Simulation summary

crystal & symmetry & system & method & remark & result \\
\hline
HfO$_{2}$-covered Ge(001) & - & Ge atom (bonded to 1 F at 1.82 Å and 3 Ge at 2.42 to 2.58 Å; bonded to the added F; 0.8 Å into the Ge from the interface) at a Ge dangling bond (backed by three Ge) with added F (charge 0; at the interface) in a stack & r2SCAN ΔSCF on HSE06 geometries & atoms' shifts narrowly missed their lab check; one small model of the interface & core-level Ge 2p binding-energy shift (relative to the mean line inside the Ge without the defect) 0.75 eV \\
GaAs & F-43m & perfect screw dislocation, Burgers vector 1/2⟨110⟩, line along ⟨110⟩, lowest core structure found, dipole array with cores 20 Å apart & dielectric-dependent r2SCAN hybrid on r2SCAN geometries & the same calculation in HSE06 missed its lab check & highest filled level above the bulk valence band (with a bulk gap of 1.37 eV) 0.13 eV; lowest empty level above the bulk valence band (with a bulk gap of 1.37 eV) 1.21 eV \\
hexagonal La$_{2}$O$_{3}$ & P-3m1 & N–N defect pair (N$_{\mathrm{O}}$–N$_{\mathrm{O}}$), charge +1, spin 1/2, on the O site with 6 La at a mean 2.73 Å and the O site with 4 La at a mean 2.39 Å, about Cs symmetry, nucleus: La with 6 O at 2.33 to 2.86 Å and 2 N at 2.50 to 2.94 Å, 2.94 Å from the atom with the most spin & PBEsol on HSE06 geometries & this charge is never the stable one & net spin on the atom (in its Voronoi cell) 0.050 electrons \\
unpassivated (110) face of rutile-structured SnO$_{2}$ & - & ordered monolayer of the carboxylic acid C7H6O2 (R-COOH → RCOO* + H*, R = phenyl, H* on a surface anion), 3.11 molecules/nm², 2 per cell & rev-vdW-DF2 & not checked against measurements; sensitive to the slab's thickness & reaction energy per molecule (from the uncoated surface and the gas, negative if favourable) -2.54 eV; reaction energy per area (from the uncoated surface and the gas, negative if favourable) -7.9 eV/nm² \\
CH$_{3}$CH(CH$_{3}$)OH on Ru(0001) with 3.1 Me-amd nm⁻² preadsorbed & - & 1.59 nm² cell, Me-amd: N,N'-dimethylacetamidinate & rev-vdW-DF2 & - & net Bader charge on the adsorbate -0.01 e; work function change on adsorption -0.01 eV; highest harmonic wavenumber of the adsorbate 3637 cm-1 \\
Hf-doped wurtzite AlN with Hf on 6.25% of cation sites and charge-compensating vacancies on 2.08% of cation sites & - & Al$_{44}$Hf$_{3}$N$_{48}$ SQS (one configuration), (0001) film strained biaxially by +3%, homogeneous +P to -P or reverse switching through the layered hexagonal structure & r2SCAN+rVV10 & this method missed its lab check; real films switch at far lower fields & intrinsic coercive field from the path's steepest slope (forward) 16.9 MV/cm; intrinsic coercive field from the path's steepest slope (backward) 17.1 MV/cm \\
amorphous HfO2 with 6.7 OH per nm² & - & C atom (bonded to 3 H and C; one of 2 alike) of intact adsorbed SiH3(NEt2), coverage 0.84 per nm² & r2SCAN ΔSCF on r2SCAN+rVV10 geometries & its lab check passed, but had no case like this; one small patch, and a learned potential made the glass & core-level C 1s binding energy (from the vacuum level of the adsorbate-free surface, calibrated to one measured line) 289.45 eV \\
loss of one F atom from adsorbed CF$_{2}$ to the Mo(110) surface, leaving CF* and F* & - & - & r2SCAN+rVV10//rev-vdW-DF2 & the same calculation in rev-vdW-DF2 missed its lab check; no saddle, as the path falls straight to the products & energy of the proposed path's top above the adsorbed reactant 0.02 eV \\
near-interface oxygen interstitial in a-Al$_{2}$O$_{3}$/bixbyite-In$_{2}$O$_{3}$(001) & - & 0.0 Å into the amorphous Al2O3 from interface 2, bonded to 2 Al + 1 O at charge +2, bonded to 4 In at charge -2, Fermi level at the VBM of bixbyite In2O3, against O2 molecules & HSE06 & one site in one model; not checked against measurements & formation energy (charge +1) 0.24 eV; formation energy (charge 0) 1.30 eV \\
Ga1 N1 & - & K incorporated on the Ga sublattice, charge 0, spin 1, about Cs symmetry, nucleus: N with 4 Ga at 1.93 to 1.96 Å, 2.83 Å from the atom with the most spin, mean of 2 alike & DD-PBE0 on HSE06 geometries & - & isotropic ¹⁴N hyperfine coupling a 2.59 MHz; axial ¹⁴N hyperfine coupling b (A∥ = a + 2b) 1.40 MHz; quadrupole coupling eQVzz/h of ¹⁴N -0.16 MHz; net spin on the atom (in its Voronoi cell) 0.049 electrons \\
cubic In$_{2}$O$_{3}$ & - & C–Ti defect pair (C$_{\mathrm{O}}$–Ti$_{\mathrm{In}}$), charge +2, spin 1/2, on the In site with 6 O at a mean 2.19 Å, about C1 symmetry, nucleus: In with 5 O at 2.16 to 2.20 Å and 1 C at 2.40 Å, 2.4 Å from the atom with the most spin & HSE06 & the isotropic part lacks core polarization & isotropic ¹¹⁵In hyperfine coupling a 386 MHz; axial ¹¹⁵In hyperfine coupling b (A∥ = a + 2b) 26.2 MHz \\
amorphous GeSe & - & reaction Ge-Se + HF → Ge-F + H-Se of one molecule with one Ge-Se bond, at one 2.4 Å bond picked as typical, with the attacked Ge bonded to 2 Se and 2 Ge, and the leaving Se to 2 Ge at an angle of 96° to the bond & r2SCAN+rVV10 & this method missed its lab check on reaction energies; a learned potential made the glass; the attacked bond doesn't fully break & reaction energy (from the free gas and the empty glass, negative if favourable) 0.59 eV \\
reaction Ta(N(CH3)2)5(NH)* + H* → Ta(N(CH3)2)4(NH)* + HN(CH3)2* on N-terminated ε-TaN(10-11) & - & - & rev-vdW-DF2 & this method puts whole depositions too far uphill & reaction energy (each species adsorbed separately) -1.82 eV \\
clean Si(111)-(2×2) adatom–rest-atom surface & - & O atom (in C5H7O2; bonded to C, and to Si of the surface; one of 2 alike) of reacted acetylacetone (enol) (split into C5H7O2 (on Si) and H (on Si)), θ = 0.65 nm⁻² & r2SCAN ΔSCF on r2SCAN+rVV10 geometries & the real surface's full reconstruction is left out; other products may be lower; less sure, as electrons probably drifted into a level that the hole pulls down & core-level O 1s binding energy (from the vacuum level of the adsorbate-free surface, calibrated to one measured line) 537.64 eV \\
SiH$_{3}$SiH$_{2}$SiH$_{2}$(ads) on (Ni,Si)-terminated NiSi(111) with CO(ads) already present at 8.6 nm⁻² & - & surface cell area 1.16 nm² & r2SCAN+rVV10//rev-vdW-DF2 & the same calculation in rev-vdW-DF2 missed its lab check on clean surfaces; the surface itself rearranges; the layer rearranges into a higher form than its reference, and a lower one may exist & formation energy (against SiH4(g) and H2(g)) -0.35 eV; change in adsorption energy from the clean surface (positive if weaker) 0.82 eV \\
elementary step SiH$_{2}$I$_{2}$* → SiH$_{2}$I* + I* on the Si termination of tetragonal WSi$_{2}$(112) at 8.0 nm⁻² Cl precoverage & - & surface cell area 1.24 nm² & harmonic transition-state theory on RPBE//rev-vdW-DF2 & the layer has a lower arrangement that the search missed; the surface itself rearranges; counts from the reactant's rearranged layer; the top may be too high, as its layer is in a higher form than the reactant's; may include a further rebuilding of the surface; no saddle, and the path may rise further & log10 of the reaction probability per collision from the gas (300 °C, if the layer doesn't block it) -40.5 \\
6L MoS$_{2}$ with layer sequence AbA–BcB–CaC–BcB–AbA–BcB (bottom to top) & - & stacking written from the bottom layer up, anion sites capitalized & rev-vdW-DF2 & not checked against measurements & spacing between the facing atomic planes of layers 1 and 2 (from the bottom) 3.015 Å; spacing between the facing atomic planes of layers 2 and 3 (from the bottom) 3.014 Å; spacing between the facing atomic planes of layers 3 and 4 (from the bottom) 3.014 Å; spacing between the facing atomic planes of layers 4 and 5 (from the bottom) 3.015 Å; spacing between the facing atomic planes of layers 5 and 6 (from the bottom) 3.017 Å \\
amorphous In-Zn oxide (In:Zn = 1:5) & - & O atom (bonded to 2 In and 1 Zn at 1.90 to 2.13 Å), defect-free, quenched sample 5 & r2SCAN with semicore states & such values missed their lab check; a learned potential made the glass & quadrupole coupling C_Q of ¹⁷O 2.77 MHz \\
RuCp2 adsorbed on α-cristobalite SiO2(101) with 4.9 NH2 per nm² & - & molecularly adsorbed at 0.61 per nm² & HSE06-D3//r2SCAN+rVV10 & not checked against measurements; the surface is metastable, as it has a lower form & adsorption energy (negative if bound) -0.82 eV \\
indium gallium oxide (amorphous, 1 In per 5 Ga) & - & O atom (bonded to 3 Ga at 1.82 to 1.96 Å), melt-quench model no. 3, without defects & r2SCAN with semicore states & such values missed their lab check; a learned potential made the glass & quadrupole coupling C_Q of ¹⁷O 5.01 MHz \\
Al1 Ni1 & Pm-3m & free-standing 1.94 nm diameter [110] nanowire, periodic Al$_{51}$Ni$_{51}$ cell of 102 atoms, current parallel to the wire, at 300 K & PBEsol on rescaled r2SCAN geometries & not checked against measurements & ballistic conductance (Fermi level shifted by -0.2 eV) 23.1 G₀; ballistic conductance (Fermi level shifted by -0.1 eV) 23.0 G₀; ballistic conductance (Fermi level shifted by +0.1 eV) 22.1 G₀; ballistic conductance (Fermi level shifted by +0.2 eV) 24.4 G₀ \\
oxygen vacancy (V_O) close to the interface of arsenic-terminated GaAs(001) with Al$_{2}$O$_{3}$ & - & 1.8 Å into amorphous Al$_{2}$O$_{3}$ from interface 1, the upper As-terminated GaAs(001) face against Al$_{2}$O$_{3}$ & r²SCAN & one site in one model; shallow levels aren't counted & stable charge across the gap of GaAs 0.00 e \\
amorphous-phase ZnSnO$_{3}$ & - & one H2 molecule, most stable site in a single supercell, center 2.42 Å from the nearest unperturbed host atom, shortest guest–host distance d(H–O) = 2.18 Å & PBE0-D3(BJ) on r2SCAN+rVV10 geometries & not checked against measurements; a learned potential made the glass; for the intact gas, which may also react with the glass & solution energy (from the free gas, negative if bound) 0.12 eV \\
gallium zinc oxide (amorphous, 2 Ga per 1 Zn) & - & 24 Zn atoms, melt-quench model no. 8, without defects & r²SCAN & not checked against measurements; a learned potential made the glass & mean initial-state Zn 1s binding-energy shift (of the 3 bonded to 3 O, relative to the mean of all) 0.71 eV; mean initial-state Zn 1s binding-energy shift (of the 20 bonded to 4 O, relative to the mean of all) -0.12 eV \\
amorphous mixed oxide of indium, gallium and zinc in the atomic proportions 2:1:2 & - & Zn atom (bonded to 4 O; 2.36 Å from the defect) at interstitial H (charge -1; as a hydroxyl; nearest metals Ga at 2.3 Å, Zn at 2.4 Å, In at 2.9 Å, Zn at 3.1 Å and In at 3.3 Å) & HSE06 on r2SCAN geometries & such values missed their lab check; a learned potential made the glass; the structure isn't a minimum in HSE06; metals trap two of the electrons, and in HSE06 such forms are almost never as stable as charge +1; includes a lasting rearrangement of the glass; the sign means little, as η is near 1 & quadrupole coupling C_Q of ⁶⁷Zn -10.4 MHz \\
a Ge vacancy near the interface of SiO2 on Ge(001) & - & 4.9 Å into the Ge from interface 1, at a site bonded to 4 Ge & TASK & one site in one model; not converged with the cell's size; the same calculation in HSE06 missed its lab check & effective correlation energy U (charge 0) 0.38 eV; effective correlation energy U (charge -1) 0.33 eV; effective correlation energy U (charge -2) 0.38 eV \\
h-BN & - & Mg–Mg defect pair (Mg$_{\mathrm{B}}$–Mg$_{\mathrm{B}}$), at the measured lattice, charge -2, atom: N with 2 B at 1.41 to 1.54 Å and 2 Mg at 1.95 to 2.00 Å, part of the defect & HSE06 ΔSCF on r2SCAN geometries & such values missed their lab check & core-level N 1s binding-energy shift (relative to the perfect crystal) -3.89 eV \\
amorphous mixed oxide of indium, gallium and zinc in the atomic proportions 2:3:1 & - & Ga atom (neighbours O at 1.81, 1.81, 1.84 and 1.86 Å; nearest metal Ga at 3.16 Å), melt-quench model no. 6, without defects & HSE06 ΔSCF on r2SCAN geometries & not checked against measurements; a learned potential made the glass & core-level Ga 2p binding-energy shift (relative to its element's mean in the defect-free film) 0.15 eV \\
amorphous indium tungsten zinc oxide (In:W:Zn = 3:1:2 in atomic ratio) with interstitial hydrogen & - & number of atoms: 155, sample index: 2 & HSE06 (relaxed in HSE06) & a learned potential made the glass; not checked against measurements; the RPA puts such levels lower in energy & transition level below conduction band (+1/-1, between each charge's most stable site, counting only the hydride at -1) -0.23 eV; transition level below conduction band (+1/-1, between each charge's most stable site) 0.28 eV \\
Hf1 O4 Zr1 & Pc & Si–vacancy defect pair (Si$_{\mathrm{Hf}}$–V$_{\mathrm{O}}$), on the O sublattice with 2 Hf and 1 Zr neighbours, average bond length 2.11 Å, total magnetization 0 μB for q = +2 and 1 μB for q = +1 & HISS & one charge is never the lowest (negative U); the host also self-traps holes; such barriers missed their lab check, and real ones can be far lower & Marcus capture barrier (hole capture at charge +1) 2.31 eV \\
solid In2(mmp)2(Me)4 & - & molecular crystal, space group P21/c, 2 formula units per primitive cell & PBE0-D4//rev-vdW-DF2 & the same calculation in rev-vdW-DF2 missed its lab check on differences between like compounds; melting and decomposition are ignored; this method overstates metal-organics' vapor pressures, on average over tenfold & log10 of the vapor pressure in Pa (25 °C) -0.2; log10 of the vapor pressure in Pa (75 °C) 2.3; log10 of the vapor pressure in Pa (125 °C) 4.2; log10 of the vapor pressure in Pa (175 °C) 5.7; sublimation temperature at a vapor pressure of 1 Torr 344 K \\
amorphous In-Ga-Zn oxide (In:Ga:Zn = 2:1:3) & - & O atom (bonded to 1 In, 1 Ga and 2 Zn; 3.03 Å from the defect) at an O vacancy holding two H (charge +2; as one H on metal and a hydroxyl; the missing O was bonded to 2 In and 2 Zn; nearest metals In at 2.1 Å, In at 2.2 Å, Zn at 2.6 Å, Zn at 3.1 Å and Zn at 3.2 Å) & r²SCAN & such values missed their lab check; a learned potential made the glass & quadrupole coupling C_Q of ¹⁷O 2.11 MHz; field-gradient asymmetry η 0.77 \\